Computed values

Within rev-vdW-DF2, the reaction C2* → 2 C* on Mo(111) (remark: not checked against measurements) is found to have a reaction energy (each species adsorbed separately) of 0.78 eV.
The etch step (*N)3SiF + HF(g) + NH3(g) → (*N)2SiF2 + *NH + NH3(g) (HF breaking the Si-N back bond, with NH3 as the proton's relay) on amorphous Si3N4 functionalized with NH2 (4.3/nm²) and NH (4.3/nm²) (at the Si atom initially bonded to one F (1.60 Å) and three N (1.73, 1.76, 1.78 Å), 1.73 Å bond cleaved, 1.16 nm² surface cell) was studied in RPBE//r²SCAN+rVV10 (remark: not checked against measurements; its edge-sharing tetrahedra may be unusually reactive; one patch of a glass that a learned potential made; one site of one small amorphous model; other bonds change too; the surface is metastable, as it has a lower form), where its reaction energy (from the separated reactants to the separated products) equals 0.17 eV and its reaction energy (from the separated reactants to the adsorbed products, before desorption) equals 0.08 eV.
the step TiCl2* + H* → TiCl* + HCl* on the Si-terminated (111) facet of the C54 phase of TiSi2 was studied in rev-vdW-DF2 (remark: this method puts whole depositions too far uphill), where its reaction energy (each species adsorbed separately) equals 1.22 eV.
The etch step (*Si)3Si• + Br2(g) → (*Si)3SiBr + Br(g) (the dangling bond taking Br from Br2) on H-Si(111) surface with each top Si atom singly terminated (lateral cell size: 1.15 nm²) was studied in RPBE//r²SCAN+rVV10 (remark: not checked against measurements; without the halogen atom's spin-orbit coupling), where its reaction energy (from the separated reactants to the separated products) equals -1.12 eV and its reaction energy (from the separated reactants to the adsorbed products, before desorption) equals -1.35 eV.
the loss of one H atom from adsorbed CH3C(CH)OH to the Al/Co-terminated CoAl(110) surface, leaving CH3C(CH)O* and H* was studied in RPBE//rev-vdW-DF2 (remark: not checked against measurements), where its reaction energy (each species adsorbed separately) equals -0.69 eV.
The reaction Si(OH)(OtBu)3 → C12H27O4Si* + H* (by C-H scission; Si(OH)(OtBu)3 = tris(tert-butoxy)(hydroxy)silane) on bare (110) face of tungsten (1.13 nm² periodic slab model) was studied in rev-vdW-DF2//r²SCAN+rVV10 (remark: not checked against measurements), where its reaction energy (from the separated reactants to the adsorbed products) equals -2.09 eV.
Within PBE0-D3(BJ) on r²SCAN+rVV10 geometries, the reaction Si-N + HF → Si-F + H-N of one molecule with one Si-N bond in amorphous SiCN:H dielectric whose H atomic fraction is 39% (represented by Si36N22C28H54) (at one 1.79 Å bond selected for low product energy, attacked Si coordinated by 4 N, leaving N by 3 Si, Si–N–Si angles of 112° and 127° to the breaking bond) (remark: the same calculation in r2SCAN+rVV10 missed its lab check on reaction energies; the glass is a bond-switching model; the molecule splits at another bond first) is found to have a reaction energy (from the free gas and the empty glass, negative if favourable) of -2.08 eV.
Within optB88-vdW//rev-vdW-DF2, CH2NCH2(ad) → CH2NCH(ad) + H(ad) on β-Mo2N(001) (Mo/N-terminated) (remark: not checked against measurements; the program warned about an electronic state) is found to have a reaction energy (each species adsorbed separately) of -0.10 eV.
The reaction MoF6 → MoF5* + F* on Cu2O(100) surface bearing 5.6 bridging OH groups per nm², representing the native oxide of copper (1.43 nm² periodic slab model) was studied in optB88-vdW//r²SCAN+rVV10 (remark: not checked against measurements), where its reaction energy (from the separated reactants to the adsorbed products) equals -0.88 eV.
Within rev-vdW-DF2, BH2(a) → BH(a) + H(a) on the Rh(111) facet (remark: not checked against measurements) is found to have a reaction energy (each species adsorbed separately) of -0.19 eV.
Within rev-vdW-DF2, conversion of the ring species cyclo[CH(O)CHCHCHCHCHCHCH]* to cyclo[C(O)CHCHCHCHCHCHCH]* with release of H* onto Cu(111) (remark: not checked against measurements) is found to have a reaction energy (each species adsorbed separately) of -0.54 eV.
Within r²SCAN+rVV10//rev-vdW-DF2, the reaction CH3C(C)CHC(CH)CH3* → CH3C(CH)CHC(C)CH2* + H* on Ru(10-15) (remark: not checked against measurements) is found to have a reaction energy (each species adsorbed separately) of -0.32 eV.
H atom transfer from adsorbed CH2NH to the Si-terminated NiSi2(111) surface, leaving CHNH* was studied in RPBE//rev-vdW-DF2 (remark: not checked against measurements), where its reaction energy (each species adsorbed separately) equals 0.52 eV.
The reaction O-H* + ZrCl4 → O-ZrCl3* + HCl on a-HfO2 (6.7 OH/nm²) (1.19 nm² periodic slab model) was studied in HSE06-D3(BJ)//r²SCAN+rVV10 (remark: not checked against measurements; includes a surface proton's move; one patch of a glass that a learned potential made), where its reaction energy (from the separated reactants to the adsorbed products) equals -2.02 eV, its reaction energy (from the separated reactants to the separated products) equals -1.69 eV and its desorption energy of the gaseous product equals 0.33 eV.
Within optB88-vdW//r²SCAN+rVV10, the reaction SiH4 → SiH3* + H* on dried amorphous SiO2, with strained, exposed Si and 1.4 free OH per nm² (1.45 nm² cell) (remark: not checked against measurements; one patch of a glass that a learned potential made; the slab has a lower form) is found to have a reaction energy (from the separated reactants to the adsorbed products) of -1.52 eV.
Within r²SCAN+rVV10//rev-vdW-DF2, C–C bond cleavage in star-shaped C4* to give CCC* + C* on the Ir(111) surface (star-C4: three bare carbon atoms around a fourth) (remark: not checked against measurements) is found to have a reaction energy (each species adsorbed separately) of -0.45 eV.
SiI2OC(CH3)(CHC(CH3)(O))* → SiIOC(CH3)(CHC(CH3)(O))* + I* on Co/Si-terminated CoSi(100) was studied in optB88-vdW//rev-vdW-DF2 (remark: not checked against measurements; an adsorbate has partly split; close to its periodic image, so may depend on the cell's size), where its reaction energy (each species adsorbed separately) equals -0.26 eV.
The reaction N-H* + MoO2Br2 → N-MoOBr2(OH)* on AlN(0001) with 0.75 ML NH2 + 0.25 ML NH3 on the surface Al atoms (1.00 nm² periodic slab model) was studied in HSE06-D3(BJ)//r²SCAN+rVV10 (remark: not checked against measurements; other bonds change too; the polar slab has an unscreened field), where its reaction energy (from the separated reactants to the adsorbed products, with the surface annealed) equals -1.31 eV.
Within r²SCAN+rVV10//rev-vdW-DF2, the reaction SiCl* + H* → HCl* + Si* on Mo/Si-terminated tetragonal MoSi2(110) (remark: not checked against measurements) is found to have a reaction energy (each species adsorbed separately) of 0.81 eV.
The reaction OH* + Hacac → acac* + H2O (Hacac = acetylacetone (enol)) on disordered RuO2 layer on Ru(0001), with 3.8 OH per nm² (a model of ruthenium's native oxide) (1.57 nm² cell) was studied in r²SCAN+rVV10 (remark: not checked against measurements; one patch of a glass that a learned potential made), where its reaction energy (from the separated reactants to the adsorbed products) equals -0.71 eV, its reaction energy (from the separated reactants to the separated products) equals -0.36 eV and its desorption energy of the gaseous product equals 0.34 eV.
Within HSE06-D3(BJ)//r²SCAN+rVV10, the reaction HfCp2Me2 → Hf(C5H5)2Me* + Me* (HfCp2Me2 = bis(cyclopentadienyl)dimethylhafnium) on hydroxylated m-ZrO2(-111) with 4.5 bridging OH/nm² (1.33 nm² periodic slab model) (remark: not checked against measurements) is found to have a reaction energy (from the separated reactants to the adsorbed products, with the surface annealed) of -1.59 eV.
the reaction PH3* → PH2* + H* on Al/Rh-terminated RhAl(110) was studied in r²SCAN+rVV10//rev-vdW-DF2 (remark: not checked against measurements), where its reaction energy (each species adsorbed separately) equals -0.71 eV.
The reaction O-H* + MoCl5 → O-MoCl4* + HCl at a full inhibitor layer of ethanol (bound by EtOH + OH* → C2H5O* + H2O; 5.4 per nm²), less one molecule per cell, on amorphous Al2O3 with 7.2 OH per nm² (1.11 nm² cell) was studied in r²SCAN+rVV10 (remark: not checked against measurements; one patch of a glass that a learned potential made; the slab has a lower form), where its reaction energy (from the separated reactants to the separated products) equals -0.55 eV.
the rearrangement of surface-bound C6 from its cyclic to its open-chain isomer on the Si-terminated (10-12) facet of TaSi2 (chain-C6: a chain of bare carbon atoms, ring-C6: a ring of bare carbon atoms) was studied in optB88-vdW//rev-vdW-DF2 (remark: not checked against measurements; the surface itself rearranges), where its reaction energy (each species adsorbed separately) equals -1.07 eV.